HSE06 gives a vacancy of As next to a vacancy of Ga in zinc-blende GaAs [F-43m] (charge -1, spin 1/2, about Cs symmetry, nucleus: As with 4 Ga at 2.45 to 2.47 Å, 2.47 Å from the atom with the most spin) (remark: this charge is never the stable one) an arsenic-75 quadrupolar coupling constant CQ of -16.6 MHz, an electric field gradient asymmetry parameter of 0.71, a spin density integrated over the atom's Voronoi cell of 0.056 electrons, a s-projected spin magnetization within the atom's PAW sphere of 0.003 electrons, a PAW-sphere p spin population of the atom of 0.023 electrons and a Nd↑ − Nd↓ in the atom's PAW sphere of 0.002 electrons.
r²SCAN on HSE06 geometries gives arsenic incorporated on the silicon sublattice adjacent to arsenic incorporated on the silicon sublattice in quartz (O₂Si) [No. 154] (charge +1, spin 1/2, about C1 symmetry, nucleus: As with 4 O at 1.71 to 2.00 Å, part of the defect and with the most spin) (remark: this charge is never the stable one) an arsenic-75 quadrupolar coupling constant CQ of -98.7 MHz and a spin density integrated over the atom's Voronoi cell of 0.370 electrons.